First-principles data

cubic Sc2O3 (Ia-3), vacancy of O next to interstitial H, charge +1, C1 symmetry, local vibrational mode: the highest of 3 by r2SCAN (remark: the H fills the vacancy) => mode kinetic energy fraction on the defect H 0.97, angular deviation from ⟨110⟩ of the motion of the hydrogen atom in the defect 22 °
wurtzite gallium nitride, Al-on-Ga substitution paired with a Ca-on-Ga substitution (Al_Ga–Ca_Ga), charge +1, spin 1, about C1 symmetry, nucleus: N with 3 Ga at 1.96 to 1.98 Å and 1 Ca at 2.27 Å, with the most spin by DD-PBE0 on HSE06 geometries => ¹⁴N isotropic hyperfine coupling constant 11.9 MHz, dipolar hyperfine coupling T of ¹⁴N (A∥ = A_iso + 2T) 16.5 MHz, CQ(¹⁴N) 3.51 MHz, Voronoi spin population of the atom 0.698 electrons
TaCl₅ adsorbed on single-layer WSe₂ without a substrate, coverage 0.66 per nm², intact by r2SCAN+rVV10 => d_min(Ta_ads···Se_surf), nonbonded 3.78 Å, largest change in tantalum-chlorine bond length on adsorption 0.042 Å
product complex of the gas-phase silylation Cu(dmap)2 + SiHCl3 → Cu(SiCl3)(dmap) + Hdmap, doublet; Hdmap: 1-dimethylamino-2-propanol, dmap: 1-dimethylamino-2-propoxide by r2SCAN-D4//ωB97X-D3(BJ) (remark: not checked against measurements) => enthalpy minus the summed enthalpies of the isolated reactants, all at 298 K -31.1 kJ mol⁻¹
Si(100)-(2×1), with one NH2 and one H on each dimer, and every NH2 on the same side of the row, O atom (in CH2O2; bonded to H and C) of reacted HCOOH (inserted into a surface Si-Si bond), coverage 0.85 per nm² by PBEsol ΔSCF on r2SCAN+rVV10 geometries (remark: other products may be lower) => O 1s binding energy (referenced to the vacuum level of the adsorbate-free surface, calibrated to one measured line) 536.78 eV
adsorbed P atom on the Nb(110) surface, 1.6 P atoms/nm², most stable site by BEEF-vdW on rescaled rev-vdW-DF2 geometries (remark: the same calculation in rev-vdW-DF2 missed its lab check on pure metals) => binding energy of P to the surface with respect to gaseous PH₃ minus 3/2 H₂ (negative when exothermic) -2.17 eV
amorphous In-Ga oxide (In:Ga = 2:1), Ga atom (bonded to 4 O at 1.78 to 1.87 Å), defect-free, quenched sample 8 by HSE06 on r2SCAN geometries (remark: such values missed their lab check; a learned potential made the glass; the sign means little, as η is near 1) => ⁷¹Ga quadrupolar coupling constant C_Q 15.5 MHz
bixbyite indium oxide, F-on-O substitution paired with a Zn-on-In substitution (F_O–Zn_In), in its lowest form at each charge by HSE06 (remark: not checked against measurements) => relaxation volume at charge +1, Fermi level at the top of the valence band -2.3 Å3, relaxation volume in charge state +1 with the Fermi level at the conduction band minimum 3.7 Å3
hydroxylated α-cristobalite SiO₂(101) with 4.9 single silanols per nm², reaction O-W(NtBu)2(NMe2)* + OH → O-W(NtBu)2(OH)* + NMe2 (ligand's substitution by a radical; following O-H* + W(NtBu)2(NMe2)2 → O-W(NtBu)2(NMe2)* + HNMe2; the grafted W is bonded to one O of the surface), 1.63 nm² cell by r2SCAN+rVV10 (remark: not checked against measurements; depends on whether the radical takes a hydrogen bond; the surface has already gained unpaired spins) => surface reaction barrier from the adsorbed reactant, E_act 0.51 eV, energetic span of the reaction path, desorption included (largest rise from any state to a later one) 0.93 eV
loss of one H atom from adsorbed HN(CH₃)₂ to the surface, forming N(CH₃)₂* and H*, on Al-terminated NiAl(100) by harmonic transition-state theory on r2SCAN+rVV10//rev-vdW-DF2 (remark: the same calculation in rev-vdW-DF2 missed its lab check on barriers) => lg(k_fwd/s⁻¹) at 200 °C 6.8, lg(k_fwd/s⁻¹) at 300 °C 8.0, lg(k_fwd/s⁻¹) at 400 °C 8.8, 300 °C reverse rate constant per site at unit coverages, log10(k/s⁻¹) 1.2, log10 of the reactive uptake coefficient per gas-surface collision at T = 300 °C 0.0
saddle-point geometry for P migrating into the stepped Ru(10-15) surface, 1.0 P atoms/nm², between its most stable site on the surface and that 2.15 to 4.3 Å deep by rev-vdW-DF2 => frozen-host vibration frequency of the phosphorus atom for the softer of its two modes transverse to the path 491 cm⁻¹, P vib. freq. (fixed host, higher of 2 modes ⊥ to path) 501 cm⁻¹
Ir(acac)(CO)₂ adsorbed on Ir(211) precovered with 7.7 O per nm², 1.82 nm² cell, acac: acetylacetonate by rev-vdW-DF2 (remark: an adsorbed state may be short-lived; it may split as it lands) => largest Ir-C bond length inside the adsorbate 2.12 Å
pristine Ta(110), ordered monolayer of the amine C6H7N (R-NH2 → RNH2*, R = phenyl) by optB88-vdW on rev-vdW-DF2 geometries (remark: this kind of calculation missed its lab check; at one density or more, not every molecule is bonded to the surface; at one density or more, a ring has leant over, and binds through its carbons) => surface coverage that minimizes the energy per molecule (out of 3.72, 4.35 and 5.21) 4.35 molecules/nm²
an extra Mo atom in amorphous Y2Si2O7, charge +5, Fermi level at mid-gap, mean over cells' lowest sites by PBEsol on r2SCAN geometries (remark: not checked against measurements; a learned potential made the glass) => heat of solution relative to bulk Mo 4.99 eV, solution energy relative to a free Mo atom -2.13 eV
Ga dangling bond with three N back-bonds and added CH₃ near the Si₃N₄ interface on the polar faces of GaN, 0.6 Å into the GaN from interface 1, the Ga face, (0001), of GaN against Si3N4 by HISS (remark: one site in one model; the site was built around H, so may be tight; a lower structure may be missing; its depth differs with its charge; not checked against measurements) => CH₃-radical binding energy (bound if >0), q = 0 before and after binding 1.70 eV, E_bind (gas-phase CH₃ radical reference, >0 = bound), EF at midgap of GaN 0.61 eV
cubic yttrium oxide, Hf-on-Y substitution paired with interstitial O (Hf_Y–Oᵢ), in its lowest form at each charge by r2SCAN (remark: not checked against measurements) => relaxation volume at charge -1, Fermi level at the top of the valence band -0.1 Å3, relaxation volume in charge state -1 with the Fermi level at the conduction band minimum -4.5 Å3, lower bound over defect orientations of the formation energy change per unit tensile biaxial strain in the (001) plane, charge -1, Fermi level at VBM -3 meV/%, upper bound over defect orientations of the formation energy change per unit tensile biaxial strain in the (001) plane, charge -1, Fermi level at VBM 4 meV/%, lowest slope of formation energy vs. tensile strain among defect orientations, uniaxial stress along [110], charge -1, Fermi level at the valence band maximum -23 meV/%, max ∂E_form/∂ε for [110] uniaxial stress, tension positive, maximum taken over orientations, charge state q = -1, εF = VBM 26 meV/%
Al(CH₃)₂Cl adsorbed on the Rh (100) facet by rev-vdW-DF2 (remark: this method missed its lab check on binding energies; some starts fell apart, so it may be short-lived) => harmonic ΔG_ads at 200 °C, 10 Pa -0.86 eV, harmonic ΔG_ads at 300 °C, 10 Pa -0.57 eV, harmonic ΔG_ads at 400 °C, 10 Pa -0.30 eV
amorphous Ga-Zn oxide (Ga:Zn = 1:5), Ga atom (bonded to 4 O; 3.87 Å from the defect) at an O vacancy holding one H (charge +1; as H on metal; the missing O was bonded to 1 Ga and 2 Zn; nearest metals Zn at 1.7 Å, Zn at 1.9 Å, Ga at 2.4 Å, Zn at 2.8 Å and Zn at 2.8 Å) by r2SCAN (remark: not checked against measurements; a learned potential made the glass; without the cell's charged background, about 0.2 eV higher per unit of positive charge; with the core hole its sign may differ) => initial-state gallium 1s core-electron binding energy minus its mean value in the film without defects 0.00 eV, initial-state Ga 1s core-level binding energy shift relative to the same atom in the defect-free structure -0.03 eV
Si on Al's site near the interface of amorphous Al2O3 on amorphous InGaZnO4, 0.5 Å into the amorphous Al2O3 from interface 2, at a site bonded to 4 O by HSE06 (remark: one site in one model; shallow levels aren't counted) => stable charge state across the a-InGaZnO₄ band gap 1 e
rutile (titanium dioxide), Ni-on-Ti substitution (Ni_Ti), net spin 0 μB at charge 0 and 1 μB at charge -1 by r2SCAN (remark: the same atoms are lower as another defect; the spin is unsure; a lower electronic state was found; depends on the cell's size; such values missed their lab check) => 0 K emission peak width (FWHM) for capture of a CBM electron by the 0 charge state 0.48 eV
Nb6 cluster adsorbed on clean GaAs(110), lowest flat-lying form by r2SCAN+rVV10 (remark: the flat form isn't level) => minimum Nb–Nb distance within the cluster 2.32 Å, d_min(As_surf) 2.61 Å, Bader net charge on the supported cluster (positive = electron-deficient) 3.27 e, net Hirshfeld spin moment of the cluster 0.0 μ_B, adhesion energy relative to the free cluster frozen in its supported geometry (positive = bound) 13.27 eV
hexagonal lanthanum oxide, F-on-O substitution paired with a vacancy on the O sublattice (F_O–V_O), charge -2, spin 3/2, on the O site with 6 La at a mean 2.73 Å and the O site with 4 La at a mean 2.39 Å, about Cs symmetry, nucleus: La with 5 O at 2.35 to 3.02 Å and 1 F at 2.91 Å, with the most spin, mean of 2 alike by PBEsol on HSE06 geometries (remark: the ground state is unsure) => Voronoi spin population of the atom 0.363 electrons
hydroxylated wurtzite ZnO(0001), with 5.6 bridging OH per nm², C atom (in C4H12GaN2; bonded to 3 H and N; C-N 1.44 Å; one of 2 alike) of the adsorbed product of the step O-H* + Ga(NMe2)3 → O-Ga(NMe2)2* + HNMe2, coverage 0.92 per nm² by r2SCAN+rVV10 (remark: the slab has an unscreened polarization field; the product may have lower forms) => distance from C to its nearest bonded H neighbour 1.09 Å, longest C-H bond distance 1.11 Å, vertical offset Δz from the highest non-H atom of the pre-adsorption surface 4.0 Å
amorphous Al₂O₃ on (-201) β-Ga₂O₃, added F atom (bonded to 2 Al at 1.78 to 1.79 Å with an angle of 152°; 1.2 Å into the amorphous Al2O3 from the interface) at an O vacancy with added 2 F (charge 0; 0.9 Å into the amorphous Al2O3 from the interface) in a stack by HSE06 (remark: one small model of the interface; the glass has partly ordered) => IAO atomic charge of fluorine in the electronic ground state -0.49 e
hydroxylated (0001) surface of α-Al₂O₃ at a bridging OH coverage of 15.3 nm⁻², band of the bend of OH bonded to two Al (the 3rd highest in wavenumber of 3 such; one mode per cell) at the reacting site before the step O-H* + Si(nPr)Cl3 → O-Si(nPr)Cl2* + HCl, 1.4 nm² cell by r2SCAN+rVV10 (remark: such values missed their lab check in r2SCAN+rVV10; less sure, as it couples to atoms that were held) => wave number (harmonic) 761 cm⁻¹, harmonic frequency of the deuterated isotopologue (D replacing H) 606 cm⁻¹
surface-fluorinated (-111)-oriented monoclinic HfO₂ (fluorine areal density 18.3 nm⁻²), C atom (bonded to 3 H and C) of intact adsorbed EtCOOH, coverage 0.76 per nm² by PBEsol ΔSCF on r2SCAN+rVV10 geometries (remark: not checked against measurements; the surface is metastable, as it has a lower form; a bond of the surface opens) => core-level C 1s binding-energy shift relative to C bonded to 3 H and C in gaseous EtCOOH -0.02 eV
3C-SiC (F-43m), B on C's site next to interstitial H, 3C polytype, charge 0, C2v symmetry, local vibrational mode: the 2nd highest of 3, a bend or wag of H across its bond to B by r2SCAN => wave number within the harmonic approximation 1556 cm⁻¹, harmonic frequency with the defect's H replaced by D 1133 cm⁻¹
a-In-Zn-O (cation ratio In:Zn = 1:1), O atom (bonded to 2 In and 2 Zn at 1.99 to 2.17 Å), defect-free, quenched sample 6 by r2SCAN (remark: such values missed their lab check; a learned potential made the glass; the sign means little, as η is near 1) => ¹⁷O NMR quadrupolar coupling parameter C_Q -2.72 MHz, asymmetry parameter of the nuclear quadrupole interaction 0.98
CH₃C(CH)NC(CH₂)NC(CH₂)CH₃ adsorbed on Al/Cu-terminated η2-CuAl(001) (axes b < c < a) by r2SCAN+rVV10//rev-vdW-DF2 (remark: the same calculation in rev-vdW-DF2 missed its lab check) => formation energy referenced to gas-phase CH₄, NH₃ and H₂ 8.24 eV
interstitial O in amorphous InGaZnO4 of low density (5.24 g/cm³), mean over sites by HSE06 (relaxed in HSE06) (remark: a learned potential made the glass; not checked against measurements; it may sooner change its charge at most sites; a lower hop is often missed) => lowest single-hop barrier (charge 0, the O-O bond passes to another pair of O) 1.46 eV
a-In-Ga-O (cation ratio In:Ga = 1:5), Ga atom (neighbours O at 1.82, 1.87 and 1.87 Å; H at 1.53 Å; nearest metal Ga at 3.13 Å; 1.53 Å from the defect) at interstitial H (charge -1; as H on metal; nearest metals Ga at 1.5 Å, In at 2.2 Å, Ga at 2.7 Å, Ga at 3.1 Å and Ga at 3.2 Å) by r2SCAN ΔSCF (remark: not checked against measurements; a learned potential made the glass; usually not the lowest form at this charge; without the cell's charged background, about 0.2 eV higher per unit of positive charge) => Ga 2p BE shift vs. mean Ga BE of the defect-free film -0.05 eV
F substituting for N near the SiO₂/GaN interfaces on both polar faces, 3.2 Å into the GaN from interface 1, the Ga face, (0001), of GaN against SiO2 by r2SCAN (remark: one site in one model; a metastable level in HSE06; its depth differs with its charge; the same calculation in HSE06 missed its lab check) => ε(+2/+1) − E_VBM, GaN 2.11 eV, ε(+1/0) − E_VBM, GaN 1.76 eV